First-principles data

According to r2SCAN+U, cubic F$_6$Hg$_2$TlU (Fm$\bar{3}$m) has a magnetic moment of 0.1 Bohr magnetons per atom.
At the r2SCAN+rVV10 level, monoclinic MgNpS$_4$Tl$_2$ (P2/m) shows a magnetic moment of 0.0 Bohr magnetons per atom.